First-principles data

Q: What does r²SCAN give for the strontium ruthenium oxide Sr2RuO5 (Pnma, #62)?
A: The elastic constant (C11) is 156 GPa, the elastic constant (C12) is 53.6 GPa, the elastic constant (C13) is 67.3 GPa, the elastic constant (C22) is 184 GPa, the elastic constant (C23) is 65.5 GPa and the elastic constant (C33) is 187 GPa.

Task: estimate the r²SCAN result for the platinum phosphide Pt2P (Cmc2_1, #36).
Answer: elastic constant (C11) 216 GPa, elastic constant (C12) 121 GPa, elastic constant (C13) 143 GPa, elastic constant (C22) 274 GPa, elastic constant (C23) 132 GPa and elastic constant (C33) 279 GPa

Task: estimate the r²SCAN result for the Ti-Nb-Mo compound Ti4Nb4Mo (I4/mmm, #139) (remark: elastically unstable).
Answer: elastic constant (C11) 213 GPa, elastic constant (C12) 107 GPa, elastic constant (C13) 102 GPa, elastic constant (C33) 236 GPa, elastic constant (C44) 23.6 GPa and elastic constant (C66) -5.6 GPa

Q: What does r²SCAN give for the Zr-Ti-In compound Zr3TiIn (Cmcm, #63)?
A: The elastic constant (C44) is 35.4 GPa, the elastic constant (C55) is 75.6 GPa and the elastic constant (C66) is 60.9 GPa.

Task: estimate the r²SCAN result for the lanthanum cobalt silicide LaCoSi (P2_1/c, #14).
Answer: elastic constant (C46) -25.5 GPa

Task: estimate the r²SCAN result for the Ta-W-Rh compound Ta4WRh (P4/mmm, #123).
Answer: elastic constant (C11) 326 GPa, elastic constant (C12) 231 GPa, elastic constant (C13) 181 GPa, elastic constant (C33) 326 GPa, elastic constant (C44) 85.6 GPa and elastic constant (C66) 80.1 GPa

Q: What does r²SCAN give for the zirconium niobium phosphide ZrNb2P (Cmcm, #63)?
A: The elastic constant (C11) is 282 GPa, the elastic constant (C12) is 108 GPa, the elastic constant (C13) is 121 GPa, the elastic constant (C22) is 276 GPa, the elastic constant (C23) is 112 GPa and the elastic constant (C33) is 314 GPa.

Q: What does r²SCAN give for the La-Pd-In compound La2Pd2In3 (C2/m, #12)?
A: The elastic constant (C46) is -6.8 GPa.

Q: What does r²SCAN give for the Sr-Ag-Zn compound Sr2Ag5Zn4 (Fmmm, #69)?
A: The elastic constant (C11) is 91.3 GPa, the elastic constant (C12) is 42.4 GPa, the elastic constant (C13) is 60.7 GPa, the elastic constant (C22) is 69.6 GPa, the elastic constant (C23) is 48.9 GPa and the elastic constant (C33) is 96.1 GPa.

Task: estimate the r²SCAN result for ordered NiGa0.25Al0.75 (R3, #146).
Answer: elastic constant (C11) 281 GPa, elastic constant (C12) 110 GPa, elastic constant (C13) 116 GPa, elastic constant (C33) 285 GPa, elastic constant (C44) 89.7 GPa and elastic constant (C14) 12.6 GPa

Task: estimate the r²SCAN result for the Ba-Mg-Zn compound Ba3Mg2Zn (P4/mmm, #123).
Answer: elastic constant (C11) 29.0 GPa, elastic constant (C12) 11.0 GPa, elastic constant (C13) 14.3 GPa, elastic constant (C33) 27.1 GPa, elastic constant (C44) 17.8 GPa and elastic constant (C66) 16.8 GPa

Task: estimate the r²SCAN result for the Ca-Au-In compound Ca3Au4In2 (C2/m, #12).
Answer: elastic constant (C11) 69.0 GPa, elastic constant (C12) 71.4 GPa, elastic constant (C13) 43.0 GPa, elastic constant (C22) 104 GPa, elastic constant (C23) 55.8 GPa and elastic constant (C33) 79.2 GPa

Task: estimate the r²SCAN result for Na2BaCuV2O8 (C2/c, #15).
Answer: elastic constant (C44) 29.2 GPa, elastic constant (C55) 34.8 GPa, elastic constant (C66) 35.5 GPa, elastic constant (C15) -1.1 GPa, elastic constant (C25) 9.9 GPa and elastic constant (C35) 8.9 GPa

Q: What does r²SCAN+rVV10 give for C8H4O8Pb2 (P-1, #2)?
A: The elastic constant (C45) is 9.4 GPa, the elastic constant (C46) is 10.3 GPa and the elastic constant (C56) is 1.7 GPa.

Task: estimate the r²SCAN result for the vanadium molybdenum carbide V2Mo2C3 (C2/m, #12).
Answer: elastic constant (C44) 146 GPa, elastic constant (C55) 170 GPa, elastic constant (C66) 169 GPa, elastic constant (C15) 24.4 GPa, elastic constant (C25) 4.0 GPa and elastic constant (C35) 71.7 GPa

Task: estimate the r²SCAN result for Y4AgSe2S (P2/m, #10).
Answer: elastic constant (C46) 20.3 GPa

Task: estimate the r²SCAN result for Ca3Pd2Au (Cmmm).
Answer: elastic constant (C44) 27.4 GPa, elastic constant (C55) 27.4 GPa and elastic constant (C66) 25.4 GPa

Q: What does r²SCAN+U+rVV10 give for C10H28Co2N2O18 (P-1, #2)?
A: The elastic constant (C45) is -1.6 GPa, the elastic constant (C46) is 0.3 GPa and the elastic constant (C56) is 0.1 GPa.

Q: What does r²SCAN give for the Ag-Ga-Al compound AgGa5Al6 (C2/m, #12)?
A: The elastic constant (C44) is 18.8 GPa, the elastic constant (C55) is 21.3 GPa, the elastic constant (C66) is 20.5 GPa, the elastic constant (C15) is -6.9 GPa, the elastic constant (C25) is 5.4 GPa and the elastic constant (C35) is -1.6 GPa.

Q: What does r²SCAN give for the Sc-Cu-In compound Sc4Cu3In (R-3m, #166)?
A: The elastic constant (C11) is 146 GPa, the elastic constant (C12) is 72.6 GPa, the elastic constant (C13) is 49.7 GPa, the elastic constant (C33) is 163 GPa, the elastic constant (C44) is 36.2 GPa and the elastic constant (C14) is -12.4 GPa.

Task: estimate the r²SCAN+rVV10 result for the lanthanum bismuth antimonide La6Bi5Sb (C2/m, #12).
Answer: elastic constant (C44) 45.9 GPa, elastic constant (C55) 45.7 GPa, elastic constant (C66) 32.6 GPa, elastic constant (C15) -18.4 GPa, elastic constant (C25) 18.5 GPa and elastic constant (C35) 0.0 GPa

Task: estimate the r²SCAN result for the Y-Ga-Sn compound Y4Ga3Sn (Pmm2, #25).
Answer: elastic constant (C11) 133 GPa, elastic constant (C12) 50.6 GPa, elastic constant (C13) 32.9 GPa, elastic constant (C22) 117 GPa, elastic constant (C23) 41.4 GPa and elastic constant (C33) 149 GPa

Task: estimate the r²SCAN result for ordered Mg0.75Cd0.25O (Pmn2_1, #31).
Answer: elastic constant (C44) 44.7 GPa, elastic constant (C55) 45.6 GPa and elastic constant (C66) 39.9 GPa

Task: estimate the r²SCAN result for the praseodymium magnesium germanide Pr4Mg5Ge6 (Cmc2_1, #36).
Answer: elastic constant (C44) 43.6 GPa, elastic constant (C55) 49.7 GPa and elastic constant (C66) 57.7 GPa